* quartz (SiO2) [P3221, no. 154], +2% axial strain in the [0001] direction: PET-MAD-S 1.6 (machine-learned potential) E_strained − E_unstrained 1.585 meV/atom, uniaxial stress σ (positive in tension) 2.022 GPa
* wurtzite BN, +0.5% axial strain in the [0001] direction: non-SCC DFTB (tight binding) E_strained − E_unstrained 0.335 meV/atom, uniaxial stress σ (positive in tension) 3.360 GPa
* ordered GeZr0.5Ti0.5O4 [P2, no. 3], ε_biax = -0.75% in the (001) plane: MACE-MPA-0+D3(BJ) (machine-learned potential) E_strained − E_unstrained 1.049 meV/atom, average in-plane stress (σxx + σyy)/2 (tensile > 0) -1.878 GPa
* Ga6AsSb5 [Cm], -1% biaxial strain in the (001) plane: r2SCAN E_strained − E_unstrained 2.315 meV/atom, average in-plane stress (σxx + σyy)/2 (tensile > 0) -1.278 GPa
* MnCo7 [P4/mmm, no. 123], +1.5% axial strain in the [100] direction: MEAM (force field) E_strained − E_unstrained 1.239 meV/atom, uniaxial stress σ (positive in tension) 2.402 GPa
* Ga3Al3NAs5 [Pmm2, no. 25], ε_biax = +0.8% in the (001) plane: GFN1-xTB (tight binding) E_strained − E_unstrained 0.750 meV/atom, average in-plane stress (σxx + σyy)/2 (tensile > 0) 0.714 GPa
* WS2 [P63/mmc, no. 194], ε_biax = -3% in the (0001) plane: PET-OMat-S+D3(BJ) (machine-learned potential) E_strained − E_unstrained 29.03 meV/atom, average in-plane stress (σxx + σyy)/2 (tensile > 0) -9.258 GPa
* TiGeSiO6 [P2], -3% biaxial strain in the (001) plane: PBEsol E_strained − E_unstrained 12.56 meV/atom, average in-plane stress (σxx + σyy)/2 (tensile > 0) -3.827 GPa
* InCu3O2 [P2, no. 3], ε_biax = +3.6% in the (001) plane: PET-MAD-S 1.6 (machine-learned potential) E_strained − E_unstrained 5.178 meV/atom, average in-plane stress (σxx + σyy)/2 (tensile > 0) 1.593 GPa
* 1T-PtSe2 [P-3m1], -3% biaxial strain in the (0001) plane: optB88-vdW (remark: doubtful: it relaxed to a cell whose proportions differ from the given one's by over 8%) E_strained − E_unstrained 17.63 meV/atom, average in-plane stress (σxx + σyy)/2 (tensile > 0) -4.419 GPa
* MnFe2 [C2/m, no. 12], ε_biax = -2.4% in the (010) plane: PBEsol (remark: doubtful) E_strained − E_unstrained 13.65 meV/atom
* AlBN2 [Cm, no. 8], +3% axial strain in the [010] direction: PBEsol E_strained − E_unstrained 15.45 meV/atom, uniaxial stress σ (positive in tension) 18.75 GPa
* ordered Si0.5Ge0.5 [P3m1, no. 156], ε_biax = -0.8% in the (0001) plane: PBE E_strained − E_unstrained 1.709 meV/atom, average in-plane stress (σxx + σyy)/2 (tensile > 0) -1.554 GPa
* ScInGa2O6 [R3], +2.4% biaxial strain in the (0001) plane, other dimensions held: PBE E_strained − E_unstrained 16.58 meV/atom, average in-plane stress (σxx + σyy)/2 (tensile > 0) 9.659 GPa
* tetragonal BaNi2As2 [I4/mmm], +0.75% biaxial strain in the (001) plane: MACE-MPA-0 (machine-learned potential) E_strained − E_unstrained 0.552 meV/atom, average in-plane stress (σxx + σyy)/2 (tensile > 0) 0.592 GPa
* Mn2Ni4ZnGe [C2/m, no. 12], -2.4% axial strain in the [001] direction: MACE-MPA-0 (machine-learned potential) E_strained − E_unstrained 1.875 meV/atom, uniaxial stress σ (positive in tension) -2.037 GPa
* BaHfN2 [R3m, no. 160], ε_biax = -2.4% in the (0001) plane: LDA E_strained − E_unstrained 14.79 meV/atom, average in-plane stress (σxx + σyy)/2 (tensile > 0) -5.487 GPa
* beta-Si3N4, ε_biax = +2% in the (11-20) plane: PBEsol (remark: doubtful) E_strained − E_unstrained 11.84 meV/atom
* ordered Ga0.8Al0.2P0.2As0.8 [R3m, no. 160], ε_biax = -2% in the (0001) plane: PBEsol E_strained − E_unstrained 9.835 meV/atom, average in-plane stress (σxx + σyy)/2 (tensile > 0) -3.566 GPa
* MnS2 [Pnnm, no. 58], -0.75% axial strain in the [100] direction: SevenNet-l3i5 (machine-learned potential) E_strained − E_unstrained 0.409 meV/atom, uniaxial stress σ (positive in tension) -1.204 GPa
* zinc blende BeSe, -2% axial strain in the [110] direction: MS2 E_strained − E_unstrained 3.392 meV/atom, uniaxial stress σ (positive in tension) -3.148 GPa
* ordered Hf0.25Ti0.75O2 [Cm, no. 8], ε_biax = -1.5% in the (100) plane: PBE E_strained − E_unstrained 4.987 meV/atom, average in-plane stress (σxx + σyy)/2 (tensile > 0) -3.975 GPa
* WNb3Se7Te [P3m1, no. 156], ε_biax = +1.5% in the (0001) plane: r2SCAN+D3(BJ) E_strained − E_unstrained 5.593 meV/atom, average in-plane stress (σxx + σyy)/2 (tensile > 0) 2.805 GPa
* wurtzite AlSb, ε_biax = +1.5% in the (0001) plane: PBE+D3(BJ) E_strained − E_unstrained 4.860 meV/atom, average in-plane stress (σxx + σyy)/2 (tensile > 0) 1.734 GPa
* CuBiOTe [P4/nmm, no. 129], ε_biax = +2% in the (100) plane: PET-OMat-S (machine-learned potential) E_strained − E_unstrained 4.963 meV/atom, average in-plane stress (σxx + σyy)/2 (tensile > 0) 1.894 GPa
* HfW2S3Se3, 2D form, strained +1.5% along both in-plane axes: SevenNet-0 (machine-learned potential) E_strained − E_unstrained 5.464 meV/atom, avg. in-plane σ2D (tension > 0) 1.741 N/m
* NbRu3O8 [Cmmm, no. 65], uniaxially strained by -4.5% along [100], zero transverse strain: GFN1-xTB (tight binding) E_strained − E_unstrained 21.31 meV/atom, uniaxial stress σ (positive in tension) -16.15 GPa
* WCrO6 [Cmm2], +5.4% shear strain between [010] and [001]: PBE E_strained − E_unstrained 5.629 meV/atom, shear stress σs 2.437 GPa
* Li4Sr [P63/mmc, no. 194], uniaxially strained by +2.4% along [0001], zero transverse strain: PET-OMat-S (machine-learned potential) E_strained − E_unstrained 1.004 meV/atom, uniaxial stress σ (positive in tension) 0.492 GPa
* ordered Mg0.75Zn0.25S0.75Se0.25 [Pmm2, no. 25], ε_biax = -2% in the (001) plane: PBEsol E_strained − E_unstrained 3.324 meV/atom, average in-plane stress (σxx + σyy)/2 (tensile > 0) -1.180 GPa
* NbMnCoAl [F-43m, no. 216], (001)-plane biaxial strain: -1.5%, cell clamped out of plane: PBEsol0 (remark: doubtful: it includes the strain energy of another functional's geometry) E_strained − E_unstrained -3.366 meV/atom
* perovskite MgGeO3 [Pnma], -0.5% biaxial strain in the (001) plane: SevenNet-l3i5 (machine-learned potential) E_strained − E_unstrained 0.566 meV/atom, average in-plane stress (σxx + σyy)/2 (tensile > 0) -1.914 GPa